We ran PBEsol on the band of the Si-O stretch of OH bonded to Si (mixed with the bend of OH bonded to Si; motion of the slab's own bonds; the lower in wavenumber of 2 such; one mode per cell) at the reacting site before the step O-MoCl4* + N2H4 → O-MoCl3(NHNH2)* + HCl (earlier: MoCl5 binds at O-H and loses Cl as HCl) on (101)-oriented alpha-cristobalite SiO2 with 4.9 Q3 Si-OH surface sites per nm² (computational cell 1.6 nm² in area) (remark: not checked against measurements) and found that its I_IR per cell (E ⊥ surface) is 27 km/mol.
We ran r²SCAN+rVV10 on Mn_2 cluster on the clean TaC(100) surface (most stable structure located, not reacted with the substrate) (remark: this method missed its lab check) and found that its per-atom dissociation energy of the supported cluster into isolated adatoms is 0.44 eV, its energy cost of splitting off one atom as an isolated adatom is 0.89 eV and its per-atom atomisation energy of the adsorbed cluster into gas-phase atoms, leaving the clean slab is 2.63 eV.
We ran r²SCAN+rVV10 on an unsupported (110) nanosheet of 8 cation layers taken from the Pbcn polymorph of GeO2 (isostructural with α-PbO2) (bare slab, Miller indices for a 4.3 × 5.3 × 4.8 Å cell) (remark: not checked against measurements) and found that its mean bond length of surface oxygen with 2 cation neighbours is 1.81 Å, its mean Bader charge of 2-coordinate oxygen at the surface is -1.20 e, its mean bond length of surface oxygen with 3 cation neighbours is 1.89 Å and its mean Bader charge of 3-coordinate oxygen at the surface is -1.27 e.
When an O–vacancy defect pair (ON–VN) in hexagonal gallium nitride (charge +1, spin 1/2, about Cs symmetry, nucleus: Ga with 3 N at 1.94 to 1.97 Å, 3.12 Å from the atom with the most spin, mean of 2 alike) is calculated with DD-PBE0 on HSE06 geometries (remark: the isotropic part lacks core polarization), the isotropic hyperfine parameter a(⁶⁹Ga) is 626 MHz and the ⁶⁹Ga anisotropic hyperfine parameter b (A∥ = a + 2b) is 31.2 MHz.
When the band of the symmetric Co-Mo stretch of Mo bonded to Cl, four Co and two O (mixed with the motion of the slab's own bonds; one mode per cell) at the reacting site after the step MoO2Cl2 → MoO2Cl* + Cl* on Co(0001) (clean) (computational cell 0.8 nm² in area) is calculated with PBEsol (remark: the product may have lower forms), the d_avg of the bonds involved in the stretching mode is 2.287 Å.
When Co on Cu's site in Cu (space group Fm-3m) (108-site supercell) is calculated with r2SCAN (remark: a lower filling of the d orbitals may be missing), the local magnetic moment on Co is 1.87 Bohr magnetons.
When an O atom (bonded to 3 In at 2.08 to 2.17 Å) in amorphous In2O3 (defect-free, quenched sample 7) is calculated with r²SCAN with semicore states (remark: such values missed their lab check; a learned potential made the glass), the oxygen-17 quadrupolar coupling C_Q is 5.48 MHz.
We ran PBEsol ΔSCF on r²SCAN+rVV10 geometries on an Al atom (bonded to 3 C, and to Ge of the surface) of intact adsorbed AlEt3 on bare Ge(100) in the p(2×2) buckled-dimer reconstruction (adsorbed at a surface density of 0.78 × 10¹⁴ per cm²) (remark: its lab check passed, but had no case like this; its calibration, in a metal, may not carry over; at best metastable, as a reacted form is lower) and found that its E_B(Al 2p3/2) (adsorbate-free surface E_vac = 0, calibrated to one experimental line) is 76.34 eV.
We ran LAK on r²SCAN geometries on InAlP2 (P-4m2) with Si on 6.25% of the P sites (1.4×10²¹ cm⁻³) (ordered alloy, periodic array of neutral dopants, at the undoped r2SCAN lattice, no spin-orbit coupling) (remark: not checked against measurements) and found that its Ω_cell × rms hole–dopant matrix element M_kk′ for k and k′ 0.78 Å⁻¹ apart at 0.21 eV from the band edge is 190 eV Å³.
When a surface Al atom (bonded to 4 O and F, and to O of the adsorbate; 1.8 Å below the adsorbate-free surface's top heavy atom) beside intact adsorbed RuO4 on amorphous Al2O3 surface with F at an areal density of 7.2 atoms/nm² (adsorbed at a surface density of 0.90 × 10¹⁴ per cm²) is calculated with PBEsol ΔSCF on r²SCAN+rVV10 geometries (remark: its lab check passed, but had no case like this; one small patch, and a learned potential made the glass; the surface is metastable, as it has a lower form), the Al 2p3/2 core-level shift with respect to the substrate line is 0.60 eV.
We ran HSE06 on a Ge–O defect pair (GeSi–OC) in 4H-silicon carbide (space group P6_3mc) (4H polytype, charge +1, spin 1/2, on the hexagonal site of C and the quasi-cubic site of Si, about Cs symmetry, nucleus: Si with 4 C at 1.87 to 1.89 Å, 3.09 Å from the atom with the most spin, mean of 2 alike) and found that its net unpaired spin inside the atomic Voronoi polyhedron is 0.008 electrons, its N_s↑ − N_s↓ in the atom's PAW sphere is 0.002 electrons and its l = 1 component of the spin population in the atom's PAW sphere is 0.002 electrons.
We ran r²SCAN+rVV10 on layered hexagonal (held flat) Al0.67Sc0.33N with Mg on 8.33% of the cation sites and Si on 8.33% of the cation sites (stress-free, one quasi-random Al24Sc16Si4Mg4N48 cell) (remark: not checked against measurements) and found that its a is 3.440 Å and its c-axis lattice constant is 4.278 Å.
We ran r²SCAN-D4/SMD//B3LYP-D4 with no outer waters on the aqueous equilibrium [TeO(OH)2(H2O)] + C6H8O7 ⇌ [Te(C6H6O7)(OH)2(H2O)] + H2O (ligand, in any protonation state: citrate) (remark: not checked against measurements, and ωB97M-V/SMD's mean absolute error on binding constants is 9.3 log units) and found that its log10 equilibrium constant (25 °C) is 5.5.
We ran rev-vdW-DF2 on the reaction HCOOH* → HCOO* + H* on Mo(110) precovered with 1.7 (CH3)3CN per nm² (1.75 nm² cell) (remark: not checked against measurements) and found that its ΔE of reaction with adsorbates at infinite separation is -1.28 eV.
We ran r²SCAN+rVV10//rev-vdW-DF2 on the surface reaction Co(CH2CHCH2)(CO)3(ad) → Co(CO)3(ad) + CH2CHCH2(ad) on Si-terminated CoSi2(111) after deposition of 16.1 Si atoms/nm² (slab area 1.49 × 10⁻¹⁴ cm² per cell) (remark: the same calculation in rev-vdW-DF2 missed its lab check on clean surfaces' barriers) and found that its activation energy from the adsorbed reactant is 1.36 eV and its apparent activation barrier, referenced to the gas-phase reactant is 0.14 eV.
When the gas-phase transition state leading from Ir(CH2CHCH2)(CO)2 and CH4 to the oxidative-addition product IrH(CH2CHCH2)(CH3)(CO)2 (via the spin-singlet route) is calculated with ωB97X-D3(BJ), the breaking carbon–hydrogen bond distance is 1.45 Å, the Mayer bond order for the C-H bond being cleaved is 0.46, the Ir···C separation in the nascent bond is 2.30 Å, the Mayer bond order (MBO) of the Ir–C bond being formed is 0.47, the Ir···H separation in the nascent bond is 1.64 Å and the Mayer bond order (MBO) of the Ir–H bond being formed is 0.52.